Computed values

| Crystal | Case | Method | Surface energy σ [J m-2] |
|---|---|---|---|
| type-I clathrate K4Si23 | (100) facet | r2SCAN meta-GGA | 0.71 |